Calculated properties

## OH/H2O-terminated AlN(0001) (3:1, one adsorbate on each top Al atom), surface O atom (bonded to 2 H and Al; donating an H bond to Cl, donating an H bond to O; level with the adsorbate-free surface's top heavy atom) beside intact adsorbed SiCl4, surface concentration Γ = 1.00 nm⁻²
r2SCAN+rVV10 results
remark: the slab has an unscreened polarization field; the surface is metastable, as it has a lower form; partly dissociated, with a bond stretched by over 18%; a bond of the surface opens
d_min(O–H): 1.00 Å
largest bond length d(O–H): 1.03 Å
d_O-Al: 1.81 Å
length of the hydrogen bond donated to chlorine, measured between H and the acceptor: 1.89 Å
length of the hydrogen bond donated to oxygen, measured between H and the acceptor: 1.52 Å

## anatase TiO2(001) hydroxylated to 4.7 terminal OH groups/nm², surface O atom (bonded to 2 H and Ti; donating an H bond to O; 0.1 Å above the adsorbate-free surface's top heavy atom) beside reacted SiH2I2 (split into H2ISi (on O) and I (on Ti)), surface concentration Γ = 0.78 nm⁻²
r2SCAN+rVV10 results
remark: the real surface's full reconstruction is left out; other products may be lower
d_min(O–H): 0.97 Å
largest bond length d(O–H): 1.05 Å
d_O-Ti: 2.02 Å
length of the hydrogen bond donated to oxygen, measured between H and the acceptor: 1.41 Å